First-principles data

Formula; Theory; Remark; n(633 nm)
amorphous B42N36C22 at 3.137 g/cm³; r2SCAN with HSE06's shift; "a learned potential made the glass; this method failed a lab check: refractive index"; 2.514
melt-quenched amorphous Si20C23N15H42 (at.%, ρ = 2.481 g/cm³); r2SCAN with HSE06's shift; "a learned potential made the glass; this method failed a lab check: refractive index"; 2.099
amorphous Si62La17B16Y5 oxynitride with 40% N; r2SCAN with HSE06's shift; a learned potential made the glass; 1.834
melt-quenched amorphous Si23C20N12H45 (at.%, ρ = 2.368 g/cm³); r2SCAN with HSE06's shift; "a learned potential made the glass; this method failed a lab check: refractive index"; 2.272
melt-quenched amorphous Si5C95 (at.%, ρ = 3.483 g/cm³); r2SCAN with HSE06's shift; "a learned potential made the glass; this method failed a lab check: refractive index"; 2.781
amorphous B55C28N17 at 2.530 g/cm³; r2SCAN with HSE06's shift; "a learned potential made the glass; this method failed a lab check: refractive index"; 2.708
amorphous Zn69W19Sn12 oxide; r2SCAN with HSE06's shift; a learned potential made the glass; 2.061
amorphous C65B25N10 at 3.268 g/cm³; r2SCAN with HSE06's shift; "a learned potential made the glass; this method failed a lab check: refractive index"; 2.963
amorphous Zn78W17Ge5 oxide; r2SCAN with HSE06's shift; a learned potential made the glass; 2.003
melt-quenched amorphous B48N44H8 (at.%, ρ = 2.924 g/cm³); r2SCAN with HSE06's shift; "a learned potential made the glass; this method failed a lab check: refractive index"; 2.293
melt-quenched amorphous (ZnO)0.659(In2O3)0.183(SiO2)0.122(Ga2O3)0.037; r2SCAN with HSE06's shift; a learned potential made the glass; 1.981
melt-quenched amorphous (ZnO)0.71(WO3)0.215(Ga2O3)0.075; r2SCAN with HSE06's shift; a learned potential made the glass; 1.981
amorphous In62Ga38 oxide; r2SCAN with HSE06's shift; a learned potential made the glass; 2.069
amorphous C57B35Si8 at 2.946 g/cm³; r2SCAN with HSE06's shift; "a learned potential made the glass; this method failed a lab check: refractive index"; 3.278
amorphous In70Zn16Si14 oxide; r2SCAN with HSE06's shift; a learned potential made the glass; 2.017
melt-quenched amorphous (ZnO)0.81(Al2O3)0.155(In2O3)0.036; r2SCAN with HSE06's shift; a learned potential made the glass; 1.900
melt-quenched amorphous Si19B29N52 (at.%, ρ = 3.108 g/cm³); r2SCAN with HSE06's shift; "a learned potential made the glass; this method failed a lab check: refractive index"; 2.245
amorphous B62N30C8 at 2.645 g/cm³; r2SCAN with HSE06's shift; "a learned potential made the glass; this method failed a lab check: refractive index"; 2.923
melt-quenched amorphous Si0.63La0.37O1.105N0.473; r2SCAN with HSE06's shift; a learned potential made the glass; 1.895
melt-quenched amorphous B40N14H46 (at.%, ρ = 1.917 g/cm³); r2SCAN with HSE06's shift; "a learned potential made the glass; this method failed a lab check: refractive index"; 2.207
amorphous Zn71W18In11 oxide; r2SCAN with HSE06's shift; a learned potential made the glass; 2.042
melt-quenched amorphous (In2O3)0.418(GeO2)0.298(HfO2)0.199(SnO2)0.085; r2SCAN with HSE06's shift; a learned potential made the glass; 2.031
melt-quenched amorphous (ZnO)0.833(Ga2O3)0.111(WO3)0.056; r2SCAN with HSE06's shift; a learned potential made the glass; 2.004
amorphous C35B30N20Si15 at 2.586 g/cm³; r2SCAN with HSE06's shift; "a learned potential made the glass; this method failed a lab check: refractive index"; 2.753
melt-quenched amorphous Si35C57H8 (at.%, ρ = 2.580 g/cm³); r2SCAN with HSE06's shift; "a learned potential made the glass; this method failed a lab check: refractive index"; 2.654
melt-quenched amorphous (Ga2O3)0.458(SnO2)0.473(In2O3)0.069; r2SCAN with HSE06's shift; a learned potential made the glass; 1.977
melt-quenched amorphous (SnO2)0.8(ZnO)0.2; r2SCAN with HSE06's shift; a learned potential made the glass; 2.086
melt-quenched amorphous (Bi2O3)0.5(Ta2O5)0.5; r2SCAN with HSE06's shift; a learned potential made the glass; 2.242
melt-quenched amorphous Si22B54C6N18 (at.%, ρ = 2.317 g/cm³); r2SCAN with HSE06's shift; "a learned potential made the glass; this method failed a lab check: refractive index"; 2.854
melt-quenched amorphous (Ga2O3)0.538(GeO2)0.462; r2SCAN with HSE06's shift; a learned potential made the glass; 1.842
melt-quenched amorphous B20C12N18H50 (at.%, ρ = 2.376 g/cm³); r2SCAN with HSE06's shift; "a learned potential made the glass; this method failed a lab check: refractive index"; 2.109
melt-quenched amorphous Si62N18O6H14 (ρ = 2.112 g/cm³); r2SCAN with HSE06's shift; "a learned potential made the glass; this method failed a lab check: refractive index"; 3.059